DFT results

compound	functional	E$_{a}$ relative to separately adsorbed reactants [eV]
CH$_{3}$C(C)O* + O* → CH$_{2}$C(C)O* + OH* on Mo(110)	RPBE//rev-vdW-DF2	1.64
elementary step cyclo[C(C(C)(CH$_{2}$))CHCHC(CH$_{2}$)CHCH]* + O* -> cyclo[C(C(C)(CH))CHCHC(CH$_{2}$)CHCH]* + OH* on the Ru(0001) surface	RPBE//rev-vdW-DF2	1.75